Q: What does PBEsol give for a La2Fe2O3S2(100) slab (#139) (film 7.9 angstroms in thickness)?
A: The net spin moment is 0.59 μB per atom.

Task: estimate the HISS result for a Nb3MoRu2(100) slab (#65) (film 8.9 angstroms in thickness).
Answer: near-Fermi-level density of states (DOS, window half-width ≈ 0.2 eV) 0.528 states/eV per atom

Q: What does MACE-MPA-0 (machine-learned potential) give for Co8N (#225)?
A: The atomic volume is 10.3 Å³ per atom.

Task: estimate the HSE06 result for RuAg2Zn5 (#12) (remark: doubtful).
Answer: near-Fermi-level density of states (DOS, window half-width ≈ 0.4 eV) 0.274 states/eV per atom

Task: estimate the r2SCAN result for P substituting for O (site 2 of 3) in CaMg3C4O12 (R32) (1 in 24).
Answer: total spin magnetic moment of the cell 1 Bohr magnetons and largest atomic spin magnetic moment 0.235 Bohr magnetons

Q: What does HSE06 give for Co_Cr in NbCrN (#129) (1-in-8 replacement) (remark: doubtful)?
A: The total spin magnetic moment of the cell is 4.511 Bohr magnetons and the largest atomic spin magnetic moment is 2.591 Bohr magnetons.

Task: estimate the Stillinger-Weber (force field) result for ordered Cd0.8Hg0.2Te (#119).
Answer: frequency of the lowest Γ-point optical mode (negative values denote imaginary frequencies) 36.20 1/cm

Task: estimate the mBEEF result for an AlBiS2(11-20) slab (#166) (film 10.5 angstroms in thickness) (remark: doubtful: it includes the strain energy of another functional's geometry).
Answer: γ_surf 0.39 J/m2

Task: estimate the HSE06 result for a BeZnTe2(010) slab (#26) (film 7.1 angstroms in thickness).
Answer: calculated bandgap 2.84 eV

Q: What does SevenNet-l3i5 (machine-learned potential) give for the (0001) surface of Rh2Pt (P-3m1) (6.6 Å film)?
A: The γ_surf is 1.65 J/m2.

Q: What does r2SCAN give for a neutral Au-on-La antisite (14-fold site) in La5Pd2Au (I4/mcm) (32-atom cell, from the pure elements)?
A: The formation enthalpy is -1.06 eV.

Task: estimate the BLYP result for lacunar spinel Mo4GaS8 (#216).
Answer: near-EF spin polarization -8.81 % and largest atomic spin magnetic moment 0.164 Bohr magnetons

Task: estimate the PET-OMat-S (machine-learned potential) result for a neutral Zr vacancy in a sheet of HfZrS4 (24-atom cell, from the pure elements).
Answer: formation enthalpy 7.00 eV

Task: estimate the LDA result for a (100) film of Ru4Ni3 (about 8 Å thick ({221} on the underlying cubic axes), with Fe for the outermost Ru).
Answer: near-Fermi-level density of states (DOS, window half-width ≈ 0.2 eV) 1.312 states/eV per atom, near-EF spin polarization -10.07 % and largest atomic spin magnetic moment 2.794 Bohr magnetons

Task: estimate the rev-vdW-DF2 result for ordered Bi2Se1.5Te1.5 (#8).
Answer: cell length a 7.434 Å, length of lattice vector b 4.291 Å, c-axis length 20.08 Å, calculated density 7.606 g/cc, mean nearest-neighbour distance 3.033 Å and average distance from Se to its 3 nearest neighbors 3.033 Å

Q: What does r2SCAN give for a (10-10) film of Y4PdZn2Al (approx. thickness: 7 Å, orientation: {211} (parent cubic basis), substitution: In for outermost Al)?
A: The WF is 3.26 eV.

Task: estimate the r2SCAN result for Hf3TiCr2Ir2 (I4mm) (remark: doubtful).
Answer: near-Fermi-level density of states (DOS, window half-width ≈ 0.4 eV) 0.566 states/eV per atom, near-EF spin polarization -61.89 %, isotropic shear modulus μ (Hill approximation) 78.26 GPa, aggregate Young's modulus Y (VRH) 203.6 GPa, largest atomic spin magnetic moment 1.754 Bohr magnetons and mixing energy relative to Hf2CrIr and Ti2CrIr in the P4/mmm structure 12.70 meV atom⁻¹

Q: What does HSEsol give for the (100) surface of Pb3Sn2SSe4 (I4/mmm) (4.2 Å film) (remark: doubtful: it includes the strain energy of another functional's geometry)?
A: The γ_surf is 0.21 J/m2.

Q: What does PBEsol give for ordered SnSe0.5Te0.5 (#26)?
A: The formation energy from the elements is -0.33 eV atom⁻¹.

Q: What does vdW-DF2 give for C substituting for N in In3NAsSb (Imm2) (1 in 5)?
A: The near-Fermi-level density of states (DOS, window half-width ≈ 0.4 eV) is 0.248 states/eV per atom.

In experiments on CaO (Fm-3m), the mean surface energy is 1.31 J/m² (heat of solution).
Task: estimate the rigid-ion Morse (force field) result for a burnt lime(11-20) slab (#194) (film 9.9 angstroms in thickness).
Answer: γ_surf 0.76 J/m2

Q: What does PBEsol give for Co2PdNiGe8 (#5)?
A: The formation energy from the elements is -0.24 eV atom⁻¹.

Q: What does rev-vdW-DF2 give for Ar_i[0] in Nb4AlGeC2 (#187) (32 atoms/cell)?
A: The near-Fermi-level density of states (DOS, window half-width ≈ 0.4 eV) is 0.448 states/eV per atom.

Q: What does PBEsol give for a (100) film of TaSiP (about 8 Å thick, orientation given in the ordered crystal's axes, with vanadium in place of the outermost tantalum)?
A: The mean nearest-neighbour distance is 2.449 Å, the vertical height h between the lowest and highest atoms is 6.946 Å and the distance from a substituted site to the nearest host atom in the film is 2.377 Å.

Q: What does optB88-vdW give for RuIrS4 (#14) (remark: doubtful: it includes the strain energy of another functional's geometry)?
A: The formation energy from the elements is -0.60 eV atom⁻¹.

Q: What does PBEsol give for v_N[0] (site 2 of 3) in Ca2MnWN4 (#31) (32-atom cell, μi = μi(pure element))?
A: The formation enthalpy is 2.67 eV.

Q: What does r2SCAN give for RbLiO (#62)?
A: The formation energy from the elements is -1.52 eV atom⁻¹.

Q: What does r2SCAN give for ZrFeCo4 (#216)?
A: The atomic volume is 12.7 Å³ per atom.

Q: What does OFR2 give for NbAu4 (#87)?
A: The calculated bandgap is 0.00 eV.

Q: What does WC give for ordered K0.5Li0.5NbO3 (#146) (remark: doubtful: it includes the strain energy of another functional's geometry)?
A: The mixing energy relative to LiNbO3 and KNbO3 in the R-3 structure is 14.19 meV atom⁻¹.

Task: estimate the HSE06 result for the (100) surface of In4PAs3 (Pmn21) (4.3 Å film).
Answer: conduction band minimum below the vacuum level 3.32 eV

Task: estimate the r²SCAN+D3(BJ)-ATM result for Hf_In (site 2 of 2) in indium orthovanadate-I (1-in-4 replacement).
Answer: ΔE_sub -4.63 eV